crystal, case, method, remark, result
surface step H2* → 2 H* over mixed Al/Sc-terminated Al3Sc(111) carrying 4.3 N(CH3)2 per nm², A = 1.16 nm², RPBE//rev-vdW-DF2, not checked against measurements, reaction energy (each species adsorbed separately) -0.25 eV
bond scission of adsorbed BF2 that gives BF* and F* on platinum (111), -, r²SCAN+rVV10//rev-vdW-DF2, not checked against measurements, reaction energy (each species adsorbed separately) 1.02 eV
splitting of surface-bound CH3CH2I into surface-bound C2H5 and I on the rhodium (111) surface already carrying 1.9 cyclopentadienyl ligands per square nanometer, A = 1.57 nm², r²SCAN+rVV10//rev-vdW-DF2, not checked against measurements; the slab's lower magnetic state isn't used, reaction energy (each species adsorbed separately) -1.49 eV
reaction Al(EtCp)Cl2* → AlCl2* + (EtCp)* on Al-terminated NiAl(100), -, rev-vdW-DF2, "this method puts whole depositions too far uphill; an adsorbate's ring lies on the surface, and has nearly left its metal", reaction energy (each species adsorbed separately) -0.43 eV
elementary step cyclo[C(CH2CH3)(SiI3)CHCHCHCH]* → C5H4Et* + SiI3* on the CoSi2(110) surface terminated by both cobalt and silicon, -, RPBE//rev-vdW-DF2, not checked against measurements, reaction energy (each species adsorbed separately) -1.01 eV
Ge(110):F with one F per top Ge, "etch step (*Ge)GeF3 + Br2(g) → *GeBr + GeBrF3(g) (Br2 breaking the last Ge-Ge back bond; once the site has reacted with 2 F2), cell area 1.36 nm²", ωB97M-V//r²SCAN+rVV10, not checked against measurements, reaction energy (from the separated reactants to the separated products) -2.07 eV
the reaction CH3CCHC* → CH2CCHC* + H* on Al/Ru-terminated RuAl(110), -, r²SCAN+rVV10//rev-vdW-DF2, not checked against measurements; the slab's lower magnetic state isn't used, reaction energy (each species adsorbed separately) -0.25 eV
CH3C* dissociation to CH2C* + H* on the Ti5Si3(0001) surface exposing both Si and Ti, -, r²SCAN+rVV10//rev-vdW-DF2, "not checked against measurements; run without spin, with rev-vdW-DF2's change with spin added; the program warned about an electronic state; an adsorbed atom has sunk below the surface", reaction energy (each species adsorbed separately) -0.98 eV
amorphous Si3N4 terminated with 4.3 F atoms and 4.3 NH groups per nm², "etch step (*N)2(*NH)SiF + HF(g) + H2O(g) → (*N)(*NH)SiF2 + *NH + H2O(g) (HF breaking the Si-N back bond (to *N), with H2O as the proton's relay), site: Si, initial bonds: F 1.59 Å, N 1.69 Å, N 1.80 Å, N 1.84 Å, bond broken: 1.80 Å, cell area: 1.16 nm²", rev-vdW-DF2//r²SCAN+rVV10, "not checked against measurements; a ligand bridges two atoms, which the equation doesn't show; its edge-sharing tetrahedra may be unusually reactive; one patch of a glass that a learned potential made; one site of one small amorphous model; the surface is metastable, as it has a lower form", reaction energy (from the separated reactants to the separated products) -0.07 eV
N2H4(ads) → NH2NH(ads) + H(ads) on chd-precovered (1.2 nm⁻²) Ru(10-15), "1.69 nm² cell, chd: 1,3-cyclohexadiene", r²SCAN+rVV10//rev-vdW-DF2, not checked against measurements, reaction energy (each species adsorbed separately) -0.91 eV
bare AlN(10-10), "etch step *Al + *NH2 + HCl(g) → *Al-Cl + NH3(g) (HCl turning NH2 into NH3; once the site has reacted with 2 HCl), 0.93 nm² cell", r²SCAN+rVV10, not checked against measurements, reaction energy (from the separated reactants to the separated products) 0.37 eV
vitreous HfAl2O5, "reaction Al-O + H2 → Al-H + H-O of one molecule with one Al-O bond, breaking one 1.66 Å bond, chosen for its low saddle-point energy, between an attacked Al with 4 O ligands and a leaving O linking 2 Al at an angle of 139°", r²SCAN on r²SCAN+rVV10 geometries, the same calculation in r2SCAN+rVV10 missed its lab check on reaction energies; a learned potential made the glass; other bonds change too; the search is unsure in glasses with a metal; the attacked bond doesn't fully break, "reaction energy (from the free gas and the empty glass, negative if favourable) 1.14 eV"
reaction HI* → H* + I* on Al/Cu-terminated η2-CuAl(001) (axes b < c < a), -, RPBE//rev-vdW-DF2, not checked against measurements, reaction energy (each species adsorbed separately) -1.68 eV
CH3OH(ads) → CH3O(ads) + H(ads) on Mo(110) at a CO precoverage of 7.1 nm⁻², A = 1.12 nm², optB88-vdW//rev-vdW-DF2, not checked against measurements, reaction energy (each species adsorbed separately) -1.09 eV
vitreous GeO2, "reaction Ge-O + HBr → Ge-Br + H-O of one molecule with one Ge-O bond, breaking one 1.75 Å bond, chosen for its low saddle-point energy, between an attacked Ge with 4 O ligands and a leaving O linking 2 Ge at an angle of 127°", r²SCAN+rVV10, this method missed its lab check on reaction energies; a learned potential made the glass, "reaction energy (from the free gas and the empty glass, negative if favourable) -0.90 eV"
"hydroxylated anatase TiO2(001), with 4.7 terminal OH per nm²", "reaction O-H* + O-Ti(OtBu)3* → (O)2Ti(OtBu)2* + tBuOH (later ligand exchange; following O-H* + Ti(OtBu)4 → O-Ti(OtBu)3* + tBuOH; the grafted Ti is bonded to one O and one OH of the surface), 1.28 nm² cell", HSE06-D3(BJ)//r²SCAN+rVV10, not checked against measurements, "reaction energy (to the separated products) 1.55 eV; reaction energy (to the separated products, at the best site found) 0.59 eV; reaction energy (to the adsorbed products, before desorption) 0.14 eV; desorption energy of the gaseous product 1.41 eV"
the reaction cyclo[C(CHCH3)CHCHCHCH]* → cyclo[C(CHCH2)CHCHCHCH]* + H* on Al-terminated Ni2Al3(10-11), -, rev-vdW-DF2, not checked against measurements, reaction energy (each species adsorbed separately) -0.14 eV
bond scission of adsorbed CCHCO that gives CCHC* and O* on iridium (100), -, optB88-vdW//rev-vdW-DF2, not checked against measurements, reaction energy (each species adsorbed separately) 0.69 eV
vitreous GeSe2, "reaction Se-Se + CH3OH → Se-OCH3 + H-Se of one molecule with one Se-Se bond, at one 2.31 Å bond picked for a low product, with the attacked Se bonded to 1 Se and 1 Ge, and the leaving Se to 1 Se and 1 Ge at an angle of 108° to the bond", PBE0-D3(BJ) on r²SCAN+rVV10 geometries, the same calculation in r2SCAN+rVV10 missed its lab check on reaction energies; a learned potential made the glass, "reaction energy (from the free gas and the empty glass, negative if favourable) 0.77 eV"
the reaction SiHCl3* → SiHCl2* + Cl* on Si-terminated TaSi2(10-12) precovered with 3.9 N(CH3)2 per nm², 1.53 nm² cell, optB88-vdW//rev-vdW-DF2, "not checked against measurements; the layer rearranges into a higher form than its reference, and a lower one may exist", reaction energy (each species adsorbed separately) -0.08 eV
reaction Ni(PF3)* → Ni* + PF3* on Ni-terminated δ-Ni2Si(100) (axes b < a < c) precovered with 15.3 Si per nm², A = 1.05 nm², rev-vdW-DF2, this method puts whole depositions too far uphill, reaction energy (each species adsorbed separately) 0.79 eV
surface reaction CH2N(ads) → CH2(ads) + N(ads) on ScSi(010) with mixed Sc/Si termination (c < a < b), -, RPBE//rev-vdW-DF2, not checked against measurements, reaction energy (each species adsorbed separately) 0.39 eV
hydrogen-terminated 4H-SiC(0001) with one Si-H bond per top-layer Si atom, "etch step (*C)3Si• + ClF3(g) → (*C)3SiF + ClF2(g) (the dangling bond taking F from ClF3), in-plane cell area of 0.98 nm²", HSE06-D3(BJ)//r²SCAN+rVV10, not checked against measurements; a structure isn't fully relaxed; on the hexagonally stacked one of this polytype's two terraces, reaction energy (from the separated reactants to the separated products) -4.53 eV
the reaction CCHCHCHC* → CHCHCHC* + C* on Ru/Si-terminated CsCl-type RuSi(110) precovered with 14.4 Si per nm², 0.97 nm² cell, r²SCAN+rVV10//rev-vdW-DF2, not checked against measurements; the surface itself rearranges, reaction energy (each species adsorbed separately) 0.75 eV